Within DFT-r2SCAN, Ca4N2S (Cmcm) is found to have a one-dimensional rms displacement of Ca atoms at 298 K of 0.088 Å, a one-dimensional rms displacement of N atoms at 298 K of 0.093 Å and a one-dimensional rms displacement of S atoms at 298 K of 0.095 Å.
monoclinic Cs₂SrCd₂Te₄ (C2/m, monoclinic) was studied in r²SCAN+rVV10, where its one-dimensional rms displacement of Cs atoms at 298 K equals 0.159 Å, its one-dimensional rms displacement of Sr atoms at 298 K equals 0.125 Å, its one-dimensional rms displacement of Cd atoms at 298 K equals 0.143 Å and its one-dimensional rms displacement of Te atoms at 298 K equals 0.129 Å.
orthorhombic Y₃Ge₅ (Fdd2, orthorhombic) was studied in DFT-r2SCAN, where its one-dimensional rms displacement of Y atoms at 298 K equals 0.080 Å and its one-dimensional rms displacement of Ge atoms at 298 K equals 0.099 Å.
Within r²SCAN+U, double perovskite LiLa₂MoO₆ is found to have a one-dimensional rms displacement of Li atoms at 298 K of 0.127 Å, a one-dimensional rms displacement of La atoms at 298 K of 0.083 Å, a one-dimensional rms displacement of Mo atoms at 298 K of 0.068 Å and a one-dimensional rms displacement of O atoms at 298 K of 0.092 Å.